Simulation summary

B-N bond breaking by H2O, with assistance from H$_{3}$PO$_{4}$, in the water-solvated B(OH)$_{2}$-NHSiH$_{3}$ cluster model of SiBN, 3 additional explicit water molecules, 1 M etchant, associative mechanism / LC-ωPBE-D3(BJ)/SMD//B3LYP-D4 (remark: this method missed its lab check) / ΔG‡ at 25 °C (maximum rise in G from the reactants or any prior minimum): 62.0 kJ mol⁻¹ / log10 of the per-bond transition state theory rate in s⁻¹ at 25 °C in 1 M etchant: 1.9
aqueous cleavage of the Si-Si bond of SiH(OH)-SiH2 in the ring SiH(OH)(SiH2)4 (a cluster model of amorphous silicon) by water, alt. to lowest path found, associative mechanism, pure H₂O, 3 additional explicit H₂O / PBE0-D3(BJ)/SMD//B3LYP-D4 (remark: this method missed its lab check) / ΔG‡ at 25 °C (maximum rise in G from the reactants or any prior minimum): 86.0 kJ mol⁻¹
Si-N bond breaking by H2O, with assistance from H$_{3}$PO$_{4}$, in the water-solvated Si(NH$_{2}$)$_{3}$-NHSi(CH$_{3}$)$_{3}$ cluster model of SiCN, 3 extra explicit H2O, [etchant] = 1 M, associative alternative to the lowest pathway found / PBE0-D3(BJ)/SMD//B3LYP-D4 (remark: this method missed its lab check; ωB97M-V's Si-N barriers are far below those from measured etch rates) / ΔG‡ at 25 °C (maximum rise in G from the reactants or any prior minimum): 94.2 kJ mol⁻¹
aqueous cleavage of the Si-O bond of Si(CH(CH3)2)(OH)2-OSiH3 (a cluster model of a low-k film or a silane's monolayer) by HF with H3O⁺, 3 further explicit waters, etchant at 1 mol/L, its parts already together, a second alternative to the lowest path found, associative path / ωB97M-V/C-PCM//B3LYP-D4 (remark: this method missed its lab check; a structure keeps a stray imaginary mode) / ΔG‡ at 25 °C (maximum rise in G from the reactants or any prior minimum): 72.4 kJ mol⁻¹